DFT results

crystal; space group; system; theory; remark; lowest principal value of the saddle's elastic dipole less the ground state's orientation average (positive if it expands the crystal) [eV]; middle principal value of the saddle's elastic dipole less the ground state's orientation average (positive if it expands the crystal) [eV]; highest principal value of the saddle's elastic dipole less the ground state's orientation average (positive if it expands the crystal) [eV]
cubic ZnS; -; migration of the As interstitial, path: the lowest for long-range travel, charge -1; hybrid DFT (HSE06); "a rival form or path lies close; not checked against measurements"; -6.9; -1.7; 2.9
α-Al2O3; -; migration of the vanadium interstitial, path: the lowest for long-range travel along one line, charge +2; DFT-PBEsol; "the supercell may bias an open shell's anisotropy; not checked against measurements"; 1.4; 8.7; 20.6
cubic Sc2O3; -; migration of the N interstitial, path: the lowest for long-range travel, charge +3; hybrid DFT (HSE06); "a rival form or path lies close; not checked against measurements"; -8.0; -3.9; 2.7
cubic BAs; F-43m; migration of the Sb interstitial, path: the lowest for long-range travel, charge +1; DFT (r2SCAN); not checked against measurements; -14.4; -9.5; 16.5
zinc blende InP; F-43m; migration of the Pd interstitial, path: the lowest for long-range travel, charge 0; DFT-PBEsol; the same calculation in r2SCAN missed its lab check; -1.2; 0.9; 2.6
α-quartz GeO2; -; migration of the Fe interstitial, path: the lowest for long-range travel along one line, charge +3; DFT-PBEsol; "the supercell may bias an open shell's anisotropy; not checked against measurements"; -3.3; -1.2; 4.8
CaF2; Fm-3m; migration of the Sn interstitial, path: the lowest for long-range travel, charge +2; DFT-PBEsol; "depends on the cell's size; a rival form or path lies close; not checked against measurements"; 0.0; 2.4; 5.5
bcc Nb; -; V_Nb-mediated Au_Nb diffusion, path: the lowest for long-range travel; RPBE; "an unconfirmed saddle; the same calculation in PBEsol missed its lab check"; -3.6; 3.6; 3.6
cubic ZrN; -; V_Zr-mediated Pt_Zr diffusion, path: the lowest for long-range travel; DFT (r2SCAN); not checked against measurements; -2.5; 4.3; 16.1
zinc blende AlAs; F-43m; V_Al-mediated Ti_Al diffusion, path: the lowest for long-range travel, charge -2; DFT (r2SCAN); not checked against measurements; -5.5; -2.4; 3.2